Simulation summary

| Compound | Theory | Remark | Specific heat capacity in the harmonic approximation at 500 K [J/(g K)] | Specific heat capacity in the harmonic approximation at 600 K [J/(g K)] |
|---|---|---|---|---|
| amorphous Al2O3-MgO (molar ratio 34.2:65.8) | r2SCAN+rVV10 | a learned potential made the glass | 1.05 | 1.10 |
| amorphous Ge48Se27Te25 | r2SCAN+rVV10 | a learned potential made the glass | 0.279 | 0.280 |